Compound; Symmetry; Case; Functional; Remark; Top optical phonon [cm⁻¹]
Zn2SeCl2; P-3m1; in the Zn2SCl2 lattice; PBEsol+D3; without LO-TO splitting; 286
pyrite-type MgSe2; -; -; PBEsol; without LO-TO splitting; 266
Ba2RuZnO6; Fm-3m; under uniaxial strain of +2% in the [111] direction; PBEsol; "not the ground state; without LO-TO splitting"; 708
InAl2P2As; I-4m2; under uniaxial strain of -1.2% in the [110] direction; PBEsol; without LO-TO splitting; 421
Al7P3As3Sb; R3m; -; r2SCAN; without LO-TO splitting; 464
Cu2SiS3; Cmc21; -2% biaxial strain in the (001) plane; PBE0-1/3; without LO-TO splitting; 602
silver dicyanamide; Pnma; biaxial ε∥ = +1%, (001) plane; r2SCAN; without LO-TO splitting; 2352
MgZr3; I4/mmm; biaxial ε∥ = -0.75%, (001) plane; PET-MAD-S 1.6 (machine-learned potential); without LO-TO splitting; 248
Ge3Si2C; P3m1; biaxial ε∥ = +1%, (10-10) plane; PBEsol; without LO-TO splitting; 724
Ba4N2HI; R-3m; ε = +2.25% along [0001], all other strain components zero; PBEsol; without LO-TO splitting; 669
InAl2PAs2; Imm2; -; PBEsol; without LO-TO splitting; 425
Al4PAs3; P-4m2; -; PET-OMAD-S (machine-learned potential); without LO-TO splitting; 425
K2HgSiSe4; I-42m; -; HISS; without LO-TO splitting; 426
RuGe2; C2/m; under uniaxial strain of +1% in the [100] direction; PBEsol; without LO-TO splitting; 328
Al3Ni2; Immm; biaxial ε∥ = +2%, (100) plane; r2SCAN; without LO-TO splitting; 345
KLiBe2P2; P-3m1; -; PBEsol; without LO-TO splitting; 647
Pd4InGaAl4; C2/m; pressure: 6 GPa; r2SCAN; without LO-TO splitting; 359
Cs2RbAsF6; Fm-3m; ε = +1.6% along [110], all other strain components zero; HSE06; without LO-TO splitting; 473
B3AlP3As; Amm2; pressure: 4.5 GPa; HSE06; without LO-TO splitting; 744
VNi; P21/m; -1.6% uniaxial strain along [010]; SevenNet-l3i5 (machine-learned potential); without LO-TO splitting; 285
PdPt5Fe2; I4/mmm; -; EAM (force field); "not the ground state; without LO-TO splitting"; 225
Mg2Al2Te4Se; P-3m1; under uniaxial strain of +1% in the [1-100] direction; vdW-DF2; without LO-TO splitting; 367
Ga3AlP3N; Pmm2; -; HSEsol; without LO-TO splitting; 558
Ti2RuNiAl2; P-6m2; -; PBEsol; without LO-TO splitting; 377
LiCu2AsS4; I-42m; -; SevenNet-0 (machine-learned potential); without LO-TO splitting; 322
BeHg2Zn2Se5; I-4m2; under uniaxial strain of -2.4% in the [100] direction; HSE06; without LO-TO splitting; 489
chalcopyrite cadmium silicon arsenide; -; +2% biaxial strain in (100), no Poisson relaxation; r2SCAN; without LO-TO splitting; 367
Ga5Al3TeSe7; P3m1; biaxial ε∥ = -1.5%, (0001) plane; HSE06+D3(BJ); without LO-TO splitting; 479
TaSi3C4; P3m1; -; PBEsol; without LO-TO splitting; 836
CaMgO2; P4/nmm; -; PBEsol; without LO-TO splitting; 682
LaPdGe2Si; I4mm; -; HSE06; without LO-TO splitting; 332
TaNiCuAl; F-43m; -; WC; without LO-TO splitting; 303